Formula  Case  Method  Remark  Result
Q³ α-cristobalite SiO₂(101) surface (4.9 SiOH nm⁻²)  band of the bend of OH bonded to Si (mixed with the Si-O stretch of OH bonded to Si; motion of the slab's own bonds; one mode per cell) at the reacting site before the step O-MoCl3(OH)* + H2O → O-MoCl2(OH)2* + HCl (earlier: MoCl5 binds at O-H and loses Cl as HCl, then H2O replaces the grafted group's Cl with OH, releasing HCl), cell area 1.6 nm²  PBEsol  not checked against measurements  IR intensity per cell with the field normal to the surface 0.2 km/mol
β-Si₃N₄(0001) surface terminated with 6.0 NH₂ and 6.0 NH per nm²  band of the free N-H stretch of hydrogen-bonded NH2 bonded to Si (the higher in wavenumber of 2 such; one mode per cell) at the reacting site after the step N-HfCl(NH2)2* + NH3 → N-Hf(NH2)3* + HCl (earlier: HfCl4 binds at N-H and loses Cl as HCl, then NH3 replaces the grafted group's Cl with NH2, releasing HCl (twice)), cell area 1.5 nm²  PBEsol  not checked against measurements; the product may have lower forms; rough, from few k-points  total in-plane IR intensity per cell (both components added) 43 km/mol
bare Si(100), with buckled dimers (p(2×2))  band of the antisymmetric C-H stretch of CH3 bonded to Si (6 modes per cell) at the reacting site after the step SiMe3(NMe2) → SiMe3* + NMe2*, 1.2 nm² cell  PBEsol  not checked against measurements; the product may have lower forms  IR intensity per cell with the field normal to the surface 6.7 km/mol
a-InGaZnO₄ surface at a coverage of 6.9 OH/nm²  band of the O-H stretch of OH bonded to Ga (one mode per cell) at the reacting site before the step O-H* + O-SiH3* → (O)2SiH2* + H2 (earlier: SiH3(NiPr2) binds at O-H and loses NiPr2 as HNiPr2), cell area 1.2 nm²  PBEsol  not checked against measurements; one small patch, and a learned potential made the glass  IR intensity per cell with the field normal to the surface 4.3 km/mol